DFT results

Within rev-vdW-DF2, Ru(CO)5* → Ru(CO)4* + CO* on Ru(0001) precovered with 7.5 H atoms/nm² (surface cell area 1.59 nm²) is found to have a TS Ru···O distance (bond cleavage) of 2.88 Å, an absolute value of the transition-state imaginary frequency, frozen slab of 51 cm^-1, a q_ads(TS), net Bader charge of -1.27 e and a ΔZPE‡ (forward) of 0.00 eV. Within rev-vdW-DF2, the reaction Ru(acac)2(CO)2* → Ru(acac)(CO)2* + acac* on Al-terminated RuAl(100) precovered with 1.9 acac per nm² (1.61 nm² cell, acac: acetylacetonate) (remark: the barrier may be far too high, as the path may not begin at the reactant's lowest pose) is found to have a TS Ru···O distance (bond cleavage) of 2.38 Å, an absolute value of the transition-state imaginary frequency, frozen slab of 73 cm^-1, a q_ads(TS), net Bader charge of -2.57 e and a ΔZPE‡ (forward) of -0.01 eV.